DFT results

According to rev-vdW-DF2//r2SCAN+rVV10, HfCp(NMe2)3 adsorbed on amorphous SiO2 with 4.1 F per nm² (coverage 0.69 per nm², intact) (remark: not checked against measurements; one small patch, and a learned potential made the glass; the surface is metastable, as it has a lower form) has an adsorption energy (negative if bound) of -0.89 eV.